DFT results

The (011) surface plane of RuSb in Pnma was studied in learned potential, on a structure that it relaxed and DFT didn't, where its machine-learning force field (MLFF) adsorption energy ΔE_ads of H at a geometry relaxed only with the MLFF equals -0.51 eV, its machine-learning force field (MLFF) adsorption energy ΔE_ads of O at a geometry relaxed only with the MLFF equals 0.99 eV and its ΔΔE_ads(H − O) with both relaxation and energies from a machine-learning interatomic potential and no DFT relaxation equals -1.51 eV.
Within learned potential, on a structure that it relaxed and DFT didn't, the (001) surface plane of LaCuBiSb in P4/nmm is found to have a machine-learning force field (MLFF) adsorption energy ΔE_ads of H at a geometry relaxed only with the MLFF of -0.17 eV, a CH₃ adsorption energy from a machine learning potential (structure relaxed with that potential, not DFT) of 0.49 eV and a MLIP-predicted ΔE_H* − ΔE_CH₃* on a structure relaxed with the MLIP only of -0.67 eV.